First-principles data

[PBEsol ΔSCF on r2SCAN+rVV10 geometries] bare m-HfO₂(001) surface, surface Hf atom (bonded to 4 O, and to 2 F of the adsorbate; 0.8 Å below the adsorbate-free surface's top heavy atom) beside reacted BF3 (split into BF2 (on Hf and O) and F (on Hf)), θ = 0.95 nm⁻² (remark: its lab check passed, but had no case like this; the surface is metastable, as it has a lower form; other products may be lower; less sure for a transition metal in a compound): E_B(Hf 4f7/2) − E_B(substrate Hf 4f7/2) = 0.29 eV